Computed values

With r²SCAN, we obtain for Cd₃Hg₂SeTe₄ [R3m, rhombohedral] (under biaxial strain of -2.4% in the (101̄0) plane, other dimensions fixed) a mean distance to the nearest neighbour of 2.746 Å, a shortest distance from Cd to its first shell of neighbours of 2.688 Å and a longest distance from Cd to its first shell of neighbours of 2.804 Å.
With PBEsol, we obtain for Ti₂Ru₃PtAl₂ [I4̄m2, tetragonal] (remark: without LO-TO splitting) a top optical phonon of 409 cm-1.
With BEEF-vdW, we obtain for TiNiZnIn [F4̄3m, cubic] an energy of formation of -0.2 eV/atom.
Calculations on V₂AlC MAX phase [P6₃/mmc, hexagonal] ((112̄0) biaxial strain, ε = -1.5%) with MACE-MPA-0 (machine-learned potential) yield a lowest optical phonon at the zone centre (negative if imaginary) of 109.2 cm⁻¹.
Calculations on Y₃ScHf₄Ag₄ [Cm, monoclinic] with PBEsol yield a bulk modulus of 84 GPa.
Calculations on Mg₂HgZn₂Te₅ [R3m, rhombohedral] with PBEsol yield an elastic Debye temperature of 178.1 K.
Experiment gives Ni3Se2 (R32) a formation enthalpy of -179.5 kJ/mol (298.15 K, direct reaction calorimetry). With HSE06, we obtain for heazlewoodite-type Ni₃Se₂ (remark: doubtful: it includes the strain energy of another functional's geometry) an energy of formation of -0.3 eV/atom.
Calculations on MgAuPd₂ [P4/mmm, tetragonal] with EAM (force field) yield a bulk modulus of 136 GPa.
With HSE06, we obtain for MgSnTe2 [R-3m] (at 1.5 GPa) a volume of 28 Å³/atom.
With HSE06, we obtain for CaIn2SnO6 [R3] a lowest optical phonon at the zone centre (negative if imaginary) of 135.4 cm⁻¹.
Calculations on Ni3In [Pm-3m] with AM05 yield a density of states within about 0.4 eV of the Fermi level of 1.191 states/eV per atom, a spin polarisation near the Fermi level of -28.91 % and a largest spin moment on one atom of 0.248 μB.
Calculations on Cs₂Cd₂SPo₂ [C2/m, monoclinic] (uniaxial [001] strain of +2%) with HSE06 yield a calculated band gap of 1.7 eV.
With r²SCAN, we obtain for La2PdSi3 [Pmm2] (+3% biaxial strain in the (001) plane) a volume of 23 Å³/atom.
Calculations on In₃NAsSb [P3m1, trigonal] (uniaxial [11̄00] strain of -1%) with r²SCAN (remark: doubtful) yield a phonon-limited resistivity at 300 K of 101 μΩ cm.
Calculations on ScInCdSe₃ [Cmcm, orthorhombic] (cell parameters taken from ScInZnSe₃) with r2SCAN0 yield a calculated smallest direct gap of 3.025 eV.
Calculations on LiInSb [P3̄m1, trigonal] with PBEsol+D3(BJ) yield a volume of 26 Å³/atom.